crystal; space group; method; remark; average electron effective mass [m_0]
RbK5P2; P3m1; PBEsol; doubtful: the gap is so narrow that the bands may be inverted; 0.12